* hexagonal ScPO$_{4}$ (#181): r2SCAN average net Bader charge per Sc atom 2.17 e, average net Bader charge per P atom 3.92 e, average net Bader charge per O atom -1.52 e
* orthorhombic NH$_{4}$Al(BH$_{4}$)$_{4}$ (#70): r2SCAN+rVV10 average net Bader charge per N atom -1.16 e, average net Bader charge per H atom -0.42 e, average net Bader charge per Al atom 2.46 e, average net Bader charge per B atom 1.80 e
* triclinic CaFeP$_{2}$O$_{7}$ (#2): r2SCAN+U average net Bader charge per Ca atom 1.67 e, average net Bader charge per Fe atom 1.54 e, average net Bader charge per P atom 3.88 e, average net Bader charge per O atom -1.57 e
* monoclinic Ta$_{2}$Mn$_{4}$Al$_{3}$C$_{3}$ (#15): r2SCAN average net Bader charge per Ta atom 1.37 e, average net Bader charge per Mn atom 0.07 e, average net Bader charge per Al atom 0.58 e, average net Bader charge per C atom -1.58 e
* trigonal Tl$_{2}$Rh$_{2}$SnS$_{6}$ (#162): r2SCAN average net Bader charge per Tl atom 0.64 e, average net Bader charge per Rh atom 0.62 e, average net Bader charge per Sn atom 1.64 e, average net Bader charge per S atom -0.69 e
* triclinic ZnVP$_{2}$O$_{7}$ (#2): r2SCAN+U average net Bader charge per Zn atom 1.45 e, average net Bader charge per V atom 1.60 e, average net Bader charge per P atom 3.88 e, average net Bader charge per O atom -1.54 e
* orthorhombic Y$_{5}$TaRu$_{6}$ (#71): r2SCAN average net Bader charge per Y atom 1.51 e, average net Bader charge per Ta atom 1.13 e, average net Bader charge per Ru atom -1.45 e
* AgCrP2Se6 (C2): r2SCAN+rVV10 average net Bader charge per Ag atom 0.38 e, average net Bader charge per Cr atom 1.24 e, average net Bader charge per P atom 0.39 e, average net Bader charge per Se atom -0.40 e
* orthorhombic Ce$_{3}$InS$_{6}$ (#18): r2SCAN average net Bader charge per Ce atom 1.89 e, average net Bader charge per In atom 1.44 e, average net Bader charge per S atom -1.18 e
* orthorhombic Mn$_{2}$Pd$_{3}$Ga (#65): r2SCAN average net Bader charge per Mn atom 0.81 e, average net Bader charge per Pd atom -0.70 e, average net Bader charge per Ga atom 0.50 e
* Ru2TiGa (P4/mmm): r2SCAN average net Bader charge per Ru atom -0.90 e, average net Bader charge per Ti atom 1.46 e, average net Bader charge per Ga atom 0.33 e
* EuB2S4 (P21/c): r2SCAN average net Bader charge per Eu atom 1.54 e, average net Bader charge per B atom 1.65 e, average net Bader charge per S atom -1.21 e
* La2BeSiN (P21/m): r2SCAN average net Bader charge per La atom 1.54 e, average net Bader charge per Be atom 1.39 e, average net Bader charge per Si atom -2.38 e, average net Bader charge per N atom -2.10 e
* monoclinic MgTi$_{5}$N$_{6}$ (#12): r2SCAN average net Bader charge per Mg atom 1.72 e, average net Bader charge per Ti atom 1.88 e, average net Bader charge per N atom -1.86 e
* tetragonal La$_{2}$Ir$_{4}$GaSb$_{3}$ (#115): r2SCAN average net Bader charge per La atom 1.61 e, average net Bader charge per Ir atom -1.16 e, average net Bader charge per Ga atom 0.44 e, average net Bader charge per Sb atom 0.32 e
* monoclinic La$_{2}$Au$_{5}$Sn$_{3}$ (#15): r2SCAN average net Bader charge per La atom 1.67 e, average net Bader charge per Au atom -0.88 e, average net Bader charge per Sn atom 0.35 e